compound & space group & case & theory & result \\
\hline
Pb7Sb2F20 & Imm2 & - & r²SCAN+rVV10 & shear modulus 22 GPa; Young's modulus 58 GPa \\
WMgYLiN4 & Pna2_1 & - & DFT (r2SCAN) & energy of formation -1.18 eV per atom \\
HgCd3Se4 & P-4m2 & temperature: 300 & r²SCAN+rVV10 & share of the heat-carrying phonons' scattering that is by four-phonon collisions in r2SCAN with dispersion forces at 300 K 35 %; free path beyond which half of the heat is carried at 300 K by the Boltzmann equation in r2SCAN 7.2 nm \\
ScCaAsF2 & P3m1 & - & r²SCAN, of the electrons alone, at long wavelengths & birefringence 0.571; refractive index 2.408 \\
CoGeTe & Pbca & temperature: 600, doping: 21 & DFT (r2SCAN) & complexity factor with 10²¹ electrons per cm³ at 600 K 1.3; ratio of the best axis's peak power factor with electrons at 600 K to the worst axis's at that doping 14.9; complexity factor with 10²¹ holes per cm³ at 600 K 1.3; ratio of the best axis's peak power factor with holes at 600 K to the worst axis's at that doping 2.0; two-signed Seebeck coefficient at 600 K 80 μV/K \\
Ga3Zn3Mo & R-3m & - & DFT (r2SCAN) & spin polarisation of the current, negative for the minority spin 0.00 %; lowest plasma frequency of any direction 5.11 eV; highest plasma frequency of any direction 5.81 eV; resistivity times mean free path 11.9 10⁻¹⁶ Ω m²; resistivity times mean free path, along the best axis 10.2 10⁻¹⁶ Ω m²; resistivity times mean free path, along the worst axis 13.1 10⁻¹⁶ Ω m² \\
CaHfO3 (calcium hafnate) & R-3 & - & DFT (r2SCAN) & density 6.56 g/cm³; energy above competing phases 31 meV/atom; cohesive energy 7.02 eV/atom \\
SnAuCa & F-43m & - & DFT (r2SCAN) & net moment 0.00 μB per atom \\
ordered Ga0.75Al0.25 & P4_2/mnm & - & DFT (r2SCAN) & energy of formation 0.22 eV per atom \\
Be2Ge3O8 & C2/m & - & DFT (r2SCAN) & energy above competing phases 23 meV/atom \\
Ca3N & R-3c & - & r²SCAN+rVV10, harmonic & lowest optical phonon at Γ (negative if imaginary) by r2SCAN 81 cm⁻¹; highest phonon at Γ without the LO shift by r2SCAN 554 cm⁻¹; lowest phonon among the waves that double the cell (negative if imaginary) by r2SCAN 30 cm⁻¹; most imaginary phonon (negative, or 0 if there is none) by r2SCAN 0 cm⁻¹; top of the phonon spectrum by r2SCAN 554 cm⁻¹; mean phonon frequency by r2SCAN 218 cm⁻¹ \\
La2OTe4 & Amm2 & - & vdW-DF3-opt2 & volume 28.5 Å³ per atom \\